r²SCAN predicts that LaY4Bi4Sb (#71) has a cell volume per atom of 32.3 Å^3/atom.